First-principles data

Compound; System; Method; Remark; Cl 2p3/2 core-level shift (CLS) from the line of Cl bound to B in gas-phase BCl3 [eV]; Initial-state contribution to the chlorine 2p3/2 chemical shift from chlorine bonded to boron in BCl3 vapour [eV]; Final-state term of ΔBE(Cl 2p3/2) vs. gas-phase BCl3 (reference Cl bonded to B) [eV]
clean m-ZrO2(-111); "Cl atom (bonded to B, and to Zr of the surface; one of 2 alike) of intact adsorbed BCl3, coverage 0.75 per nm²"; r2SCAN ΔSCF on r2SCAN+rVV10 geometries; not checked against measurements; -2.89; -1.11; -1.78